Calculated properties

MACE-MPA-0 (machine-learned potential) gives AlGa2In4As7 in #5 (ε_biax = +1.6% in the (001) plane) a strain energy per atom of 3.577 meV/atom and a ⟨σ_∥⟩ (tension positive) of 1.315 GPa.